Computed values

[DFT (r2SCAN)] orthorhombic WVN₂ (space group Imm2): atomic volume = 9 A^3/atom
[SevenNet-0 (machine-learned potential)] rhombohedral NbAlMg₂O₆ (space group R3): modulus of rigidity (Hill average) = 73.59 GPa, polycrystalline Young's modulus (Hill) = 191.1 GPa, single-crystal elastic constant C11 = 286.9 GPa, single-crystal elastic constant C12 = 124.9 GPa, single-crystal elastic constant C13 = 89.97 GPa, single-crystal elastic constant C33 = 250.2 GPa
[DFT (PBEsol)] tetragonal AlPt₃ (space group P4/mbm), neutral v(Pt) center (site 2 of 3), 32-atom simulation cell, Pt-rich chemical potentials: ΔEf = 2.0 eV
[GFN1-xTB (tight binding)] monoclinic Al₂In₂P₃As (space group Cm): atomic volume = 24 A^3/atom
[DFT (PBEsol)] monoclinic TiW₂HfO₈ (space group P2/m): mean W–neighbor distance (6 nearest neighbors) = 2.013 Å
[DFT (PBEsol)] MgCdZn4O6 (space group P3m1): calculated max. energy gap near EF = 0.395 eV, calculated HOMO-LUMO gap = 0.395 eV
[PBE0] CaF2 (space group Fm-3m), O substituting for F, 1 in 16: total spin magnetic moment of the cell = 1 μB, maximum local spin moment = 0.754 μB
[DFT (PBEsol)] TaSTe (space group I-4m2), neutral Te vacancy, 24-atom cell (remark: doubtful): average DOS within approximately ±0.4 eV of the Fermi level = 0.505 states/eV per atom